Compound & System & Theory & Remark & Shortest pseudocubic lattice parameter [angstrom] & Middle pseudocubic lattice parameter [angstrom] & Pseudocubic long-axis length [angstrom] \\
\hline
tetragonal P42/nmc Hf$_{0.5}$Zr$_{0.5}$O$_{2}$ with Si substituting 6.25% of the cations & in-plane lattice fixed to the polar phase's (111) plane at 0% biaxial strain, most stable orientation of this phase, one Hf$_{15}$Zr$_{15}$Si$_{2}$O$_{64}$ special quasirandom structure & r2SCAN+rVV10 & not checked against measurements; the tetragonal cell is distorted, and is tetragonal only on average & 5.040 & 5.068 & 5.247 \\
antipolar orthorhombic (Pbca) ZrO$_{2}$ doped with 6.25 cat.% Ce & in-plane lattice fixed to the polar phase's (111) plane at -1% biaxial strain, most stable orientation of this phase, one Zr$_{30}$Ce$_{2}$O$_{64}$ special quasirandom structure & r2SCAN+rVV10 & not checked against measurements & 5.053 & 5.090 & 5.258 \\
monoclinic P21/c phase of ZrO$_{2}$ with 1.56% of the O atoms removed for charge compensation and 6.25% of the cations replaced by Al, layer by layer, in adjacent cation planes normal to the b axis of the ferroelectric phase & no applied stress or strain, modeled with a Zr$_{30}$Al$_{2}$O$_{63}$ cell & r²SCAN & not checked against measurements & 5.141 & 5.185 & 5.346 \\
P42/nmc tetragonal modification of Hf$_{0.5}$Zr$_{0.5}$O$_{2}$ & in-plane lattice fixed to the polar phase's (001) plane at 0% biaxial strain, most stable orientation of this phase, one Hf$_{16}$Zr$_{16}$O$_{64}$ special quasirandom structure & GGA-PBEsol & not checked against measurements & 5.034 & 5.054 & 5.242 \\
t-phase Hf$_{0.5}$Zr$_{0.5}$O$_{2}$ (P42/nmc) with 6.25% Y (cation-site basis) and 1.56% compensating O vacancies (O-site basis) & in-plane lattice fixed to the polar phase's (001) plane at -1% biaxial strain, most stable orientation of this phase, one Hf$_{15}$Zr$_{15}$Y$_{2}$O$_{63}$ special quasirandom structure & r2SCAN+rVV10 & not checked against measurements & 5.004 & 5.103 & 5.210 \\
Te-doped orthorhombic Pbcn Hf$_{0.5}$Zr$_{0.5}$O$_{2}$ with 6.25% of cation sites doped & fully relaxed, single Hf$_{15}$Zr$_{15}$Te$_{2}$O$_{64}$ SQS & r2SCAN+rVV10 & not checked against measurements & 4.985 & 5.214 & 5.679 \\
lanthanum-doped ZrO$_{2}$, antipolar orthorhombic phase (Pbca), 6.25% of cation sites doped, 1.56% of oxygen sites vacant as compensation & fully relaxed, single Zr$_{30}$La$_{2}$O$_{63}$ SQS & GGA-PBEsol & not checked against measurements & 5.052 & 5.116 & 5.274 \\
antipolar orthorhombic (Pbca) Hf$_{0.5}$Zr$_{0.5}$O$_{2}$ doped with 6.25 cat.% Ti & in-plane lattice fixed to the polar phase's (111) plane at +1% biaxial strain, most stable orientation of this phase, one Hf$_{15}$Zr$_{15}$Ti$_{2}$O$_{64}$ special quasirandom structure & r2SCAN+rVV10 & not checked against measurements & 5.022 & 5.072 & 5.252 \\